Computed values

Compound  Case  Theory  Remark  E<sub>b</sub>(solute–V_Ti), neighbouring pair, positive for attraction [eV]  Vacancy-hop activation energy relative to Ti self-diffusion (migration barrier difference minus binding energy) [eV]
P atom occupying an Ti site in amorphous Ti<sub>38</sub>B<sub>25</sub>N<sub>37</sub>  mean over sites  r2SCAN  not checked against measurements; a learned potential made the glass; only 1 site gave a value; sites were chosen for an easy hop of the host's atom  0.92  -0.16
K on Ti's site in amorphous TiB2  mean over sites  r2SCAN  not checked against measurements; a learned potential made the glass; some hops differ from the host atom's; sites were chosen for an easy hop of the host's atom  0.64  -1.64